First-principles data

Compound & Space group & Case & Functional & Remark & Result \\
\hline
monoclinic Ag6AsPS8 & Pm & at the lattice parameters of Ag6AsPSe8 & r²SCAN & - & mean distance to the nearest neighbour 2.322 Å \\
monoclinic PbSi6CGe6 & Cm & +1% (001) biaxial strain, out-of-plane dimension fixed & r²SCAN & - & mean distance to the nearest neighbour 2.299 Å; shortest distance from Si to its first shell of neighbours 1.942 Å; longest distance from Si to its first shell of neighbours 2.452 Å \\
cubic ZrMo3 & Fm-3m & at the lattice parameters of TiMo3 & r²SCAN & - & mean distance to the nearest neighbour 2.727 Å; mean distance from the Zr site to its 8 nearest neighbours 2.727 Å \\
Ag7Zn3 & C2/m & -3% biaxial strain in the (001) plane, other dimensions held & r²SCAN & - & mean distance to the nearest neighbour 2.705 Å; shortest distance from Ag to its first shell of neighbours 2.673 Å; longest distance from Ag to its first shell of neighbours 2.904 Å \\
trigonal Hf2Sn3Te10 & P-3m1 & +2% (0001) biaxial strain, out-of-plane dimension fixed & r2SCAN+D3(BJ) & - & mean distance to the nearest neighbour 2.940 Å; shortest distance from Sn to its first shell of neighbours 2.955 Å; longest distance from Sn to its first shell of neighbours 2.960 Å \\
C4H11NO2Se & Pmn21 & on the lattice of C4H11NO2S & HSE06+D3 & - & mean distance to the nearest neighbour 1.186 Å; mean distance from the Se site to its 4 nearest neighbours 1.755 Å \\
GaAl4P2As3 & R3m & +1.8% shear strain between [11-20] and [0001] & HSE & - & mean distance to the nearest neighbour 2.402 Å; shortest distance from P to its first shell of neighbours 2.369 Å; longest distance from P to its first shell of neighbours 2.406 Å \\
Ir5Ni & P4/mmm & on the lattice of Ir5Pt & r²SCAN & - & mean distance to the nearest neighbour 2.705 Å; mean distance from the Ni site to its 12 nearest neighbours 2.696 Å \\
orthorhombic AsNO & I212121 & at the lattice parameters of PNO & HSE & - & mean distance to the nearest neighbour 1.718 Å; mean distance from the As site to its 4 nearest neighbours 1.721 Å \\
hexagonal SrAl2 & P6/mmm & at the lattice parameters of SrGa2 & GGA-PBEsol & - & mean distance to the nearest neighbour 2.790 Å; mean distance from the Al site to its 3 nearest neighbours 2.477 Å \\
monoclinic ordered La4PtSeTe0.5S1.5 & C2/m & -2.25% (100) biaxial strain, out-of-plane dimension fixed & r²SCAN & - & mean distance to the nearest neighbour 2.910 Å; shortest distance from Se to its first shell of neighbours 2.958 Å; longest distance from Se to its first shell of neighbours 3.088 Å \\
LuNi2 Laves phase & Fd-3m & at the lattice parameters of PuNi2 & GGA-PBEsol & - & mean distance to the nearest neighbour 2.612 Å; mean distance from the Lu site to its 16 nearest neighbours 2.929 Å \\
hexagonal ZnS & P63mc & uniaxial [1-100] strain of +2.25%, laterally clamped & r²SCAN & - & mean distance to the nearest neighbour 2.346 Å; shortest distance from S to its first shell of neighbours 2.345 Å; longest distance from S to its first shell of neighbours 2.362 Å \\
monoclinic LaY2Sc3O9 & Cm & at the lattice parameters of LaY2Lu3O9 & HSE & - & mean distance to the nearest neighbour 2.151 Å; mean distance from the Sc site to its 6 nearest neighbours 2.263 Å \\
Ir3Al & I4/mcm & +2% biaxial strain in the (001) plane, other dimensions held & r²SCAN & - & mean distance to the nearest neighbour 2.563 Å; shortest distance from Ir to its first shell of neighbours 2.526 Å; longest distance from Ir to its first shell of neighbours 3.083 Å \\
tetragonal Nb2MnCu9 & P4/mmm & at the lattice parameters of Nb2MnPt9 & GGA-PBEsol & - & mean distance to the nearest neighbour 2.717 Å; mean distance from the Cu site to its 12 nearest neighbours 2.781 Å \\
Ag2ZnSiTe4 & I-4 & on the lattice of Na2ZnSiTe4 & GGA-PBEsol & - & mean distance to the nearest neighbour 2.719 Å; mean distance from the Ag site to its 4 nearest neighbours 2.992 Å \\
hexagonal ReCoGe & P-62m & at the lattice parameters of MnCoGe & GGA-PBEsol & - & mean distance to the nearest neighbour 2.384 Å; mean distance from the Re site to its 11 nearest neighbours 2.659 Å \\
Fe3Ir2Pt4Ni3 & P2/m & on the lattice of Fe3Co2Pt4Ni3 & GGA-PBEsol & - & mean distance to the nearest neighbour 2.565 Å; mean distance from the Ir site to its 12 nearest neighbours 2.592 Å \\
tetragonal ordered Ga0.6Al0.4P0.4Sb0.6 & I-4m2 & at the lattice parameters of Ga3Al2As2Sb3 & GGA-PBEsol & - & mean distance to the nearest neighbour 2.541 Å; mean distance from the P site to its 4 nearest neighbours 2.475 Å \\
SbNO2Cl6 & Cmmm & - & r2SCAN+D3(BJ) & - & mean distance to the nearest neighbour 2.006 Å; lattice constant a 7.837 Å; lattice constant b 8.942 Å; lattice constant c 6.750 Å; mean distance from the Cl site to its first shell of neighbours 2.382 Å \\
monoclinic In8Al2P8BiSb & Pm & +2% (010) biaxial strain, out-of-plane dimension fixed & r²SCAN & - & mean distance to the nearest neighbour 2.558 Å \\
trigonal TiPt2S3Se3 & P3m1 & at the lattice parameters of HfPt2S3Se3 & r2SCAN+D3(BJ) & - & mean distance to the nearest neighbour 2.474 Å; mean distance from the Ti site to its 6 nearest neighbours 2.571 Å \\
tetragonal Ba2Sr2Zn & I4/mmm & uniaxial [100] strain of +2.25%, laterally clamped & r²SCAN & - & mean distance to the nearest neighbour 3.804 Å; shortest distance from Zn to its first shell of neighbours 3.549 Å; longest distance from Zn to its first shell of neighbours 3.549 Å \\
tetragonal Ta2MnPd9 & I4/mmm & uniaxial [100] strain of +2.4%, laterally clamped & r²SCAN & not the ground state & mean distance to the nearest neighbour 2.760 Å; shortest distance from Pd to its first shell of neighbours 2.754 Å; longest distance from Pd to its first shell of neighbours 2.869 Å \\
RuPt6Ag3 & P3m1 & on the lattice of RuCo6Ag3 & r²SCAN & - & mean distance to the nearest neighbour 2.621 Å; mean distance from the Pt site to its 12 nearest neighbours 2.653 Å \\
monoclinic CsCuAs & C2/m & - & r²SCAN & doubtful: the k-mesh, or the interpolation on it, may be too coarse & mean distance to the nearest neighbour 2.726 Å; shortest distance from Cu to its first shell of neighbours 2.317 Å; longest distance from Cu to its first shell of neighbours 2.521 Å \\
trigonal ordered Ca0.5Sr0.5ZnSn & P-3m1 & at the lattice parameters of BaSrZn2Sn2 & r²SCAN & - & mean distance to the nearest neighbour 2.985 Å; mean distance from the Ca site to its 12 nearest neighbours 3.515 Å \\
trigonal V5Mo4 & P-3m1 & at the lattice parameters of Nb5Mo4 & r²SCAN & - & mean distance to the nearest neighbour 2.740 Å; mean distance from the V site to its first shell of neighbours 2.959 Å \\
Pu2O2S & P-3m1 & +2.4% uniaxial strain along [0001], other dimensions held & GGA-PBEsol & - & mean distance to the nearest neighbour 2.410 Å; shortest distance from S to its first shell of neighbours 2.874 Å; longest distance from S to its first shell of neighbours 2.874 Å \\
A15 Ti3Sb & - & -2.4% (001) biaxial strain, out-of-plane dimension fixed & r²SCAN & - & mean distance to the nearest neighbour 2.621 Å; shortest distance from Ti to its first shell of neighbours 2.517 Å; longest distance from Ti to its first shell of neighbours 3.173 Å \\
r-BN & - & applied [1-100]–[11-20] shear of +1.5% & r2SCAN+rVV10 & - & mean distance to the nearest neighbour 1.438 Å; shortest distance from B to its first shell of neighbours 1.438 Å; longest distance from B to its first shell of neighbours 1.449 Å \\